DFT results

We ran HSEsol on CuInO2 (P3m1) and found that its theoretical band gap is 0.00 eV.